{"compound": "ordered Cs0.25K0.75F", "space_group": "Pm-3m, No. 221", "method": "DFT-PBE", "mean electron mass [electron masses]": 0.52}
{"compound": "ferroelectric NaNO2", "system": "+1% (010) biaxial strain, out-of-plane dimension fixed", "method": "DFT-r2SCAN", "mean electron mass [electron masses]": 2.70}
{"compound": "BN", "space_group": "F-43m", "system": "-1% biaxial strain in the (110) plane", "method": "GFN1-xTB (tight binding)", "mean electron mass [electron masses]": 0.85}
{"compound": "ordered In0.5Al0.5N", "space_group": "P3m1, No. 156", "method": "GLLB-SC", "mean electron mass [electron masses]": 0.19}
{"compound": "rock-salt CaS", "space_group": "Fm-3m, No. 225", "method": "LAK", "mean electron mass [electron masses]": 0.44}
{"compound": "NaN3", "space_group": "R-3m, No. 166", "method": "DFT (LDA)", "mean electron mass [electron masses]": 1.43}
{"compound": "ordered Ga0.5Al0.5N", "space_group": "P3m1, No. 156", "system": "under biaxial strain of +1.2% in the (0001) plane", "method": "optB88-vdW", "mean electron mass [electron masses]": 0.22}
{"compound": "ordered Sc0.5Al0.5N", "space_group": "R3m, No. 160", "method": "LAK", "remark": "doubtful: the k-points may have missed a band edge, or a crossing of bands", "mean electron mass [electron masses]": 1.60}
{"compound": "BeZnS2", "space_group": "P3m1, No. 156", "system": "under uniaxial strain of +1% in the [0001] direction", "method": "DFT-PBEsol", "mean electron mass [electron masses]": 0.47}
{"compound": "GaAl2N3", "space_group": "I4/mmm", "method": "DFT-r2SCAN", "mean electron mass [electron masses]": 0.49}
{"compound": "3C-SiC", "space_group": "F-43m, No. 216", "system": "under uniaxial strain of -0.8% in the [110] direction", "method": "PBE+D3(BJ)", "mean electron mass [electron masses]": 0.29, "expt.": "unstrained SiC (3C, F-43m): electron mass 0.32 m_e (conductivity)"}
{"compound": "tetragonal PbTiO3", "space_group": "P4mm", "method": "WC", "remark": "doubtful", "mean electron mass [electron masses]": 0.84}
{"compound": "GaBP2", "space_group": "P3m1, No. 156", "method": "DFT-r2SCAN", "mean electron mass [electron masses]": 0.31}
{"compound": "ScAuGe", "space_group": "F-43m", "method": "DFT-PBEsol", "mean electron mass [electron masses]": 0.62}
{"compound": "MgZn2O3", "space_group": "I-4m2, No. 119", "system": "+4.5% [001] uniaxial strain, lateral dimensions fixed", "method": "DFT-PBEsol", "mean electron mass [electron masses]": 0.21}
{"compound": "pyrite FeS2", "space_group": "Pa-3, No. 205", "method": "DFT-PBEsol", "mean electron mass [electron masses]": 0.34}
{"compound": "vacancy-ordered double perovskite Cs2SnCl6", "space_group": "Fm-3m, No. 225", "system": "under 4.5 GPa", "method": "DFT (LDA)", "mean electron mass [electron masses]": 0.34}
{"compound": "zinc-blende GaP", "system": "under biaxial strain of +1.6% in the (001) plane", "method": "DFT-r2SCAN", "mean electron mass [electron masses]": 0.31, "expt.": "unstrained GaP (zincblende, F-43m): electron mass 0.35 m_e"}
{"compound": "antifluorite Li2Te", "system": "under uniaxial strain of +2.4% in the [111] direction", "method": "DFT-PBEsol", "mean electron mass [electron masses]": 0.35}
{"compound": "rock-salt KCl", "method": "DFT-PBEsol", "mean electron mass [electron masses]": 0.44, "expt.": "electron mass 0.9 m_e (polaron mass, approximate, cyclotron resonance)"}
{"compound": "AlBN2", "space_group": "P-4m2, No. 115", "method": "DFT-PBEsol", "mean electron mass [electron masses]": 0.43}
{"compound": "ScAuO2", "space_group": "P63/mmc, No. 194", "method": "DFT (LDA)", "remark": "doubtful", "mean electron mass [electron masses]": 0.73}
{"compound": "rock-salt MgO", "system": "under 3 GPa", "method": "r²SCAN+D4", "mean electron mass [electron masses]": 0.37}
{"compound": "cubic HgF2", "method": "PBE+SOC", "mean electron mass [electron masses]": 0.27}
{"compound": "SrAgTeF", "space_group": "P4/nmm", "method": "DFT (LDA)", "mean electron mass [electron masses]": 0.21}
{"compound": "hexagonal La2O2S", "space_group": "P-3m1, No. 164", "system": "under biaxial strain of +2.4% in the (0001) plane", "method": "PBE+D3(BJ)", "mean electron mass [electron masses]": 1.03}
{"compound": "ordered Mg0.5Zn0.5Te", "space_group": "R3m, No. 160", "method": "DFT (LDA)", "mean electron mass [electron masses]": 0.11}
{"compound": "NaAgBr2", "space_group": "P4/mmm", "method": "DFT-PBEsol", "mean electron mass [electron masses]": 0.22}
{"compound": "2H-AlN", "system": "under biaxial strain of -1.5% in the (0001) plane", "method": "DFT-r2SCAN", "mean electron mass [electron masses]": 0.30}
{"compound": "BaAlGeH", "space_group": "P3m1, No. 156", "system": "under biaxial strain of -1% in the (0001) plane", "method": "DFT-r2SCAN", "mean electron mass [electron masses]": 0.49}
{"compound": "Li3Sb", "space_group": "Fm-3m, No. 225", "system": "under biaxial strain of -0.8% in the (001) plane", "method": "PBEsol+D3(BJ)", "mean electron mass [electron masses]": 0.36}
{"compound": "rutile HfO2", "method": "r²SCAN+rVV10", "mean electron mass [electron masses]": 0.75}